Calculated properties

[ωB97M-V/SMD//B3LYP-D4] the second intermediate in the aqueous cleavage of the Si-N bond of Si(OH)2F-NHSiH3 (a cluster model of silicon nitride) by acid hydrolysis with H3O⁺, 3 further explicit waters, etchant at 1 mol/L, associative path; at this point: adduct: Wiberg bond order (WBO) of the silicon–nitrogen bond to the leaving group = 0.41, partial charge on the central Si from IAO population analysis = 1.91 e, IAO atomic charge on the departing N atom = -0.93 e
[ωB97M-V/SMD//B3LYP-D4] second TS on the Si-N cleavage pathway for the reaction between HF2⁻ and the silicon nitride model cluster Si(NH2)2F-NHSiH3 (solvent: water), 6 further explicit waters, etchant at 1 mol/L, associative path; at this point: 2 H transfers: Wiberg bond order (WBO) of the silicon–nitrogen bond to the leaving group = 0.74, partial charge on the central Si from IAO population analysis = 1.84 e, IAO atomic charge on the departing N atom = -1.18 e
[ωB97M-V/SMD//B3LYP-D4] second intermediate in the H2SO4-assisted hydrolysis of the Si–N bond of Si(NH2)2F-NHSiH3 (silicon nitride cluster model) in aqueous solution, 3 further explicit waters, etchant at 1 mol/L, its parts already together, associative path; at this point: adduct: Wiberg bond order (WBO) of the silicon–nitrogen bond to the leaving group = 0.87, partial charge on the central Si from IAO population analysis = 1.84 e, IAO atomic charge on the departing N atom = -1.17 e, Wiberg bond index of the newly formed Si–O bond = 0.51
[ωB97M-V/SMD//B3LYP-D4] the first intermediate in the aqueous cleavage of the Si-N bond of Si(NH2)3-N(CH3)SiH3 (a cluster model of SiCN) by acid hydrolysis with H3O⁺, 3 further explicit waters, etchant at 1 mol/L, associative path; at this point: adduct: Wiberg bond order (WBO) of the silicon–nitrogen bond to the leaving group = 0.71, partial charge on the central Si from IAO population analysis = 1.71 e, IAO atomic charge on the departing N atom = -1.03 e, Wiberg bond index of the newly formed Si–O bond = 0.39
[ωB97M-V/SMD//B3LYP-D4] intermediate in the aqueous cleavage of the Si-N bond of Si(NH2)3-N(SiH3)2 (a cluster model of silicon nitride) by OH⁻ with N(CH3)4⁺, 3 further explicit waters, etchant at 1 mol/L, its parts already together, associative path; at this point: adduct: Wiberg bond order (WBO) of the silicon–nitrogen bond to the leaving group = 0.65, partial charge on the central Si from IAO population analysis = 1.69 e, IAO atomic charge on the departing N atom = -1.31 e, Wiberg bond index of the newly formed Si–O bond = 0.49
[ωB97M-V/SMD//B3LYP-D4] fourth transition state in the aqueous cleavage of the Si-N bond of Si(NH2)3-NHSi(NH2)3 (a cluster model of silicon nitride) by OH⁻, 3 further explicit waters, etchant at 1 mol/L, associative path; at this point: Si-N breaks and 2 H transfers: Wiberg bond order (WBO) of the silicon–nitrogen bond to the leaving group = 0.35, partial charge on the central Si from IAO population analysis = 1.71 e, IAO atomic charge on the departing N atom = -0.97 e
[ωB97M-V/SMD//B3LYP-D4] fourth intermediate in the aqueous cleavage of the Si-N bond of Si(NH2)3-NHSiH3 (a cluster model of silicon nitride) by acid hydrolysis with H3O⁺, 3 further explicit waters, etchant at 1 mol/L, associative path; at this point: adduct: Wiberg bond order (WBO) of the silicon–nitrogen bond to the leaving group = 0.67, partial charge on the central Si from IAO population analysis = 1.74 e, IAO atomic charge on the departing N atom = -1.19 e
[ωB97M-V/SMD//B3LYP-D4] fourth transition state in the aqueous cleavage of the Si-N bond of Si(CH3)(NH2)2-NHSiH3 (a cluster model of SiCN) by acid hydrolysis with H3O⁺, 3 further explicit waters, etchant at 1 mol/L, associative path; at this point: Si-N breaks: Wiberg bond order (WBO) of the silicon–nitrogen bond to the leaving group = 0.15, partial charge on the central Si from IAO population analysis = 1.72 e, IAO atomic charge on the departing N atom = -0.99 e
[ωB97M-V/SMD//B3LYP-D4] Si(NH2)3-NHSiH3 cluster model of silicon nitride at the third transition state of Si–N cleavage by HF2⁻(aq), 3 further explicit waters, etchant at 1 mol/L, associative path; at this point: H transfer: Wiberg bond order (WBO) of the silicon–nitrogen bond to the leaving group = 0.41, partial charge on the central Si from IAO population analysis = 1.77 e, IAO atomic charge on the departing N atom = -0.97 e
[ωB97M-V/SMD//B3LYP-D4] the first transition state in the aqueous cleavage of the Si-N bond of Si(NH2)3-NHSiH3 (a cluster model of silicon nitride) by water (helped by H2SO4), 3 further explicit waters, etchant at 1 mol/L, its parts already together, associative path; at this point: Si-O forms: Wiberg bond order (WBO) of the silicon–nitrogen bond to the leaving group = 0.86, partial charge on the central Si from IAO population analysis = 1.77 e, IAO atomic charge on the departing N atom = -1.20 e, Wiberg bond index of the forming Si–O bond = 0.12
[ωB97M-V/SMD//B3LYP-D4] second transition state in the aqueous cleavage of the Si-N bond of Si(OH)2-NH in the ring Si(OH)2NH(SiH2NH) (a cluster model of silicon nitride) by F⁻, 3 further explicit waters, etchant at 1 mol/L, associative path; at this point: Si-N breaks and 2 H transfers: Wiberg bond order (WBO) of the silicon–nitrogen bond to the leaving group = 0.45, partial charge on the central Si from IAO population analysis = 1.84 e, IAO atomic charge on the departing N atom = -1.10 e
[ωB97M-V/SMD//B3LYP-D4] the second transition state in the aqueous cleavage of the Si-N bond of Si(CH3)(NH2)2-NHSiH3 (a cluster model of SiCN) by F⁻, 3 further explicit waters, etchant at 1 mol/L, associative path; at this point: H transfer: Wiberg bond order (WBO) of the silicon–nitrogen bond to the leaving group = 0.43, partial charge on the central Si from IAO population analysis = 1.70 e, IAO atomic charge on the departing N atom = -1.04 e
[ωB97M-V/SMD//B3LYP-D4] the first intermediate in the aqueous cleavage of the Si-N bond of Si(OSiH3)2(NH2)-NHSiH3 (a cluster model of silicon oxynitride) by HF, 3 further explicit waters, etchant at 1 mol/L, associative path; at this point: adduct: Wiberg bond order (WBO) of the silicon–nitrogen bond to the leaving group = 0.80, partial charge on the central Si from IAO population analysis = 1.83 e, IAO atomic charge on the departing N atom = -1.18 e, Wiberg bond index of the newly formed Si–F bond = 0.47
[ωB97M-V/SMD//B3LYP-D4] fifth transition state in the aqueous cleavage of the Si-N bond of Si(NH2)3-NH2 (a cluster model of silicon nitride) by H3PO4 with H3O⁺, 3 further explicit waters, etchant at 1 mol/L, its parts already together, associative path; at this point: Si-N breaks: Wiberg bond order (WBO) of the silicon–nitrogen bond to the leaving group = 0.08, partial charge on the central Si from IAO population analysis = 1.82 e, IAO atomic charge on the departing N atom = -0.86 e
[ωB97M-V/SMD//B3LYP-D4] third transition state in the aqueous cleavage of the Si-N bond of Si(OSiH3)3-NHSiH3 (a cluster model of silicon oxynitride) by F⁻, 3 further explicit waters, etchant at 1 mol/L, associative path; at this point: Si-F forms: Wiberg bond order (WBO) of the silicon–nitrogen bond to the leaving group = 0.40, partial charge on the central Si from IAO population analysis = 1.83 e, IAO atomic charge on the departing N atom = -0.93 e, Wiberg bond index of the forming Si–F bond = 0.11
[ωB97M-V/SMD//B3LYP-D4] second transition state in the aqueous cleavage of the Si-N bond of Si(NHSiH3)2F-NHSiH3 (a cluster model of silicon nitride) by HO2⁻ (keeping its O-O bond), 3 further explicit waters, etchant at 1 mol/L, associative path; at this point: H transfer: Wiberg bond order (WBO) of the silicon–nitrogen bond to the leaving group = 0.55, partial charge on the central Si from IAO population analysis = 1.78 e, IAO atomic charge on the departing N atom = -1.05 e